DFT results

formula  system  theory  remark  vertical offset Δz from the highest non-H atom of the pre-adsorption surface [Å]
hydroxylated monoclinic HfO2(-111), with 2.3 terminal OH and 2.3 bridging OH per nm²  F atom (bonded to C; F-C 1.36 Å; one of 4 alike) of intact adsorbed hexafluorobutadiene, coverage 0.76 per nm²  r2SCAN+rVV10  a bond of the surface opens  3.1
clean NiSi(010) slab (Miller indices referred to the Pnma cell with b shortest)  F atom (in C4F5; bonded to C; F-C 1.42 Å; one of 4 alike) of reacted hexafluorobutadiene (split into C4F5 (on Ni and Si) and F (on Si)), adsorption density 0.89 nm⁻²  r2SCAN+rVV10  the thin slab distorts; the surface is metastable, as it has a lower form; other products may be lower  1.8
amorphous SiO2 surface with OH at an areal density of 4.1 nm⁻²  Cl atom (bonded to Nb; Cl-Nb 2.26 Å) of intact adsorbed NbCl5, adsorption density 0.69 nm⁻²  r2SCAN+rVV10  one small patch, and a learned potential made the glass; the surface is metastable, as it has a lower form  4.4
InGaZnO4 (amorphous, bare surface)  F atom (bonded to C; F-C 1.35 Å; one of 5 alike) of intact adsorbed hexafluorobutadiene, adsorption density 0.86 nm⁻²  r2SCAN+rVV10  one small patch, and a learned potential made the glass; a bond of the surface opens  1.0